Computed values

Task: estimate the r2SCAN with spin–orbit coupling result for NS<sub>3</sub>Sb<sub>3</sub> (No. 176).
Answer: r2SCAN gap with the coupling 0.95 eV

Q: What does r2SCAN with spin–orbit coupling give for C12H20Cl2ORuS (P-1)?
A: The r2SCAN gap with the coupling is 2.50 eV.

Task: estimate the r2SCAN with spin–orbit coupling result for Al<sub>2</sub>Se<sub>5</sub> (No. 87).
Answer: r2SCAN gap with the coupling 1.87 eV

Q: What does r2SCAN with spin–orbit coupling give for CeLi<sub>2</sub>Se<sub>3</sub> (No. 12)?
A: The r2SCAN gap with the coupling is 1.01 eV.

Task: estimate the r2SCAN with spin–orbit coupling result for BrClIK<sub>3</sub> (No. 11).
Answer: r2SCAN gap with the coupling 4.53 eV

Q: What does r2SCAN with spin–orbit coupling give for Li3SrP2 (C2/m)?
A: The r2SCAN gap with the coupling is 0.57 eV.

Q: What does r2SCAN with spin–orbit coupling give for CoRb<sub>3</sub>Rh<sub>2</sub>Se<sub>6</sub> (No. 12)?
A: The r2SCAN gap with the coupling is 1.01 eV.

Q: What does r2SCAN with spin–orbit coupling give for P2TeS6 (R3)?
A: The r2SCAN gap with the coupling is 1.44 eV.

Task: estimate the r2SCAN with spin–orbit coupling result for B<sub>2</sub>BaS<sub>4</sub> (No. 66).
Answer: r2SCAN gap with the coupling 2.58 eV

Task: estimate the r2SCAN with spin–orbit coupling result for Cl<sub>2</sub>F<sub>3</sub>Rb<sub>5</sub> (No. 12).
Answer: r2SCAN gap with the coupling 5.78 eV

Task: estimate the r2SCAN with spin–orbit coupling result for Ag<sub>5</sub>Cl<sub>2</sub>S<sub>4</sub>V (No. 38).
Answer: r2SCAN gap with the coupling 0.65 eV

Q: What does r2SCAN with spin–orbit coupling give for Ba3Se2Br2 (C2/m)?
A: The r2SCAN gap with the coupling is 2.89 eV.